Computed values

PBEsol predicts that TbTl3 (Pm-3m) (remark: not the ground state; doubtful) has a density of electronic states g(E) within roughly 0.4 eV on either side of the Fermi level of 1.817 states/eV per atom. PBEsol gives a Rb_{Cs} center in Cs2NiP2S6 (No. 14) (substituted fraction x = 1/8) (remark: doubtful) a calculated widest band gap in the vicinity of the Fermi level of 0.927 eV. PBEsol+DMFT gives Zr2TaFe (No. 99) a largest long-lived d-shell local moment in the paramagnetic state of 0.698 Bohr magnetons, a highest instantaneous on-site magnetic moment of the d electrons of 1.832 Bohr magnetons and a mass enhancement m*/m of 1.634. PBEsol predicts that the (100) Pd2CuIn surface (No. 139) (d_slab = 8.1 Å) has a density of electronic states g(E) within roughly 0.2 eV on either side of the Fermi level of 0.419 states/eV per atom. HSE03+SOC gives SrPtZn (No. 62) a density of electronic states g(E) within roughly 0.4 eV on either side of the Fermi level of 0.307 states/eV per atom. PBEsol gives SrScP (No. 129) (remark: without LO-TO splitting) a maximum zone-center phonon frequency (no LO-TO splitting) of 327 cm^-1. HISS predicts that the (010) Mg2ZnO3 surface (No. 40) (d_slab = 4.0 Å) has an E_vac − E_CBM of 2.7 eV. HSE06 predicts that SrGaF5 (No. 15) has an average distance d_avg from Sr to the 7 nearest atoms of 2.471 Å. HSE06 gives PbBiPO5 (No. 2) a formation energy from the elements of -1.8 eV/atom. PBEsol predicts that Cl substituting for Te in Cd4S3Te (Cm) (1 in 4) has an energy of substitution of -0.2 eV. PBEsol predicts that the (100) Zr4TiIn3 surface (No. 139) (d_slab = 10.8 Å) has a density of electronic states g(E) within roughly 0.2 eV on either side of the Fermi level of 1.030 states/eV per atom. PET-OMat-S (machine-learned potential) gives a neutral Ga vacancy in Ti5InGa2 (I4/mcm) (32-atom cell, from the pure elements) a defect formation enthalpy ΔHf of 2.6 eV. HSEsol predicts that the (001) ordered Ge0.75Si0.25 surface (No. 11) (13.0 Å thick hydrogen-passivated film) has a calculated band gap of 1.1 eV. HSEsol gives CaPb4S5 (Immm) a calculated band gap of 1.2 eV. WC predicts that the (110) surface of Au4Ag5 (I4/mmm) (18.3 Å film) (remark: doubtful: it includes the strain energy of another functional's geometry) has a surface energy of 1.1 J/m^2. HSE06 gives AcScTeO6 (No. 149) a calculated smallest valence-to-conduction band gap at the same k-point of 4.878 eV. r2SCAN predicts that Ta4Nb3W (P4/mmm) has a density of electronic states g(E) within roughly 0.4 eV on either side of the Fermi level of 1.216 states/eV per atom. MACE-MPA-0 (machine-learned potential) predicts that PdCuSn2 (No. 164) has a polycrystalline shear modulus in the Voigt-Reuss-Hill approximation of 22.14 GPa, a VRH Young's modulus of 60.89 GPa, a C11 of 100.7 GPa, a C12 of 79.86 GPa, a C13 of 57.49 GPa and a C33 of 142.9 GPa. r²SCAN+SOC gives the (11-20) SrCa2Zn2Ga2 surface (No. 166) (d_slab = 11.2 Å) a density of electronic states g(E) within roughly 0.2 eV on either side of the Fermi level of 0.488 states/eV per atom. rVV10 predicts that a Zr_{Pt} center in Sn3PtS3Se5 (No. 156) (substituted fraction x = 1/4) has an energy of substitution of -2.6 eV. r2SCAN predicts that the (110) Mg5Sn2 surface (No. 72) (d_slab = 13.1 Å) has a mean nearest-neighbour distance of 2.973 Å, a film thickness measured between the outermost atomic centers of 11.59 Å and a minimum nearest-neighbour distance of 2.899 Å. PET-OMat-S (machine-learned potential) gives a H_{i} (q = 0) center in ordered Ga0.5Al0.5P (No. 156) (36-atom supercell, elemental reference states) a defect formation enthalpy ΔHf of 1.2 eV. HSE06 gives a Ca_{Mg} (q = 0) center in CaMgIn (No. 62) (24-atom supercell) a density of electronic states g(E) within roughly 0.4 eV on either side of the Fermi level of 0.528 states/eV per atom. r²SCAN+rVV10 predicts that a Ta_{Nb} center in NbMoSe2Te2 (No. 187) (substituted fraction x = 1/4) (remark: doubtful: the cells may differ in a second way, such as a distortion that only some of them made, so their differences needn't come from the stated change) has an energy of substitution of 0.1 eV.